## clean strained Si(001)-(2×1), ε_∥ = −3.0%, neutral S atom on Si's site, surface cell area 2.22 nm²
RPBE//r2SCAN+rVV10 results
remark: r2SCAN+rVV10 missed its lab check; its electronic state is in doubt; may include the trapping of the dopant's carrier
E(layer 3, under a dimer row) − E(layer 9): -1.00 eV
segregation energy from layer 9 to layer 6, negative if favorable: -0.08 eV